Computed values

Q: What does PBEsol+DMFT at 600 K give for CoNiLa2O6 [R-3, No. 148] (double counting: following, kelvin: 600)?
A: The magnetic ions' share of the states at the poorer edge of that gap is 77 %.

Task: estimate the PBEsol+DMFT at 600 K result for Mn3Ba2Sb2O2 [I4/mmm, No. 139] (double counting: following, kelvin: 600).
Answer: magnetic ions' share of the states at the poorer edge of that gap 19 %

Task: estimate the PBEsol+DMFT at 600 K result for Ga2Mn2S5 [P-3m1, No. 164] (double counting: following, kelvin: 600).
Answer: magnetic ions' share of the states at the poorer edge of that gap 1 %

Q: What does PBEsol+DMFT at 600 K give for Ni3KTeO8 [R-3, No. 148] (double counting: following, kelvin: 600)?
A: The magnetic ions' share of the states at the poorer edge of that gap is 46 %.

Task: estimate the PBEsol+DMFT at 600 K result for MnSiO3 [C2/c, No. 15].
Answer: magnetic ions' share of the states at the poorer edge of that gap 0.0 %

Q: What does PBEsol+DMFT at 600 K give for MnTcO3 [R-3] (double counting: following, kelvin: 600)?
A: The magnetic ions' share of the states at the poorer edge of that gap is 64 %.

Q: What does PBEsol+DMFT at 600 K give for TcNiLa2O6 [P21/c, No. 14] (double counting: following, kelvin: 600)?
A: The magnetic ions' share of the states at the poorer edge of that gap is 61 %.

Task: estimate the PBEsol+DMFT at 600 K result for CoCsCl4 [I41/a, No. 88] (double counting: following, kelvin: 600).
Answer: magnetic ions' share of the states at the poorer edge of that gap 83 %